Pt5W (P-62m) was studied in EAM (force field) (remark: without LO-TO splitting), where its top optical phonon equals 148 cm-1.

CH4 (I-43m) (at 0.5 GPa) was studied in rVV10 (remark: without LO-TO splitting), where its top optical phonon equals 3072 cm-1.

C2H16B9N (P21) was studied in r2SCAN+D3(BJ) (remark: doubtful: the cell isn't fully relaxed), where its energy of formation equals -0.08 eV/atom.

Within GW (G0W0 from HSE06), Sr4CaTe5 (R-3m) (on the lattice of Ba4CaTe5) is found to have a theoretical band gap of 3.13 eV.